DFT results

Crystal  Case  Functional  Remark  H passivation (binding) energy vs. interstitial H at 5.1 Å depth in GaN, E$_F$ − E$_{VBM}$ = 0 in GaN, positive if bound [eV]  H binding energy, interstitial reference 5.1 Å into the GaN (positive = bound), E$_F$ at the GaN midgap [eV]  Binding energy of H (positive for bound) referenced to the H interstitial 5.1 Å deep in GaN, E$_F$ at the conduction-band minimum of GaN [eV]
Mg on Ga's site with added H near the interface of Al2O3 on GaN(0001)  0.6 Å inside GaN from interface 1, Al$_2$O$_3$/GaN on the (0001) Ga face  HSE06  one site in one model; not checked against measurements  1.15  1.51  0.82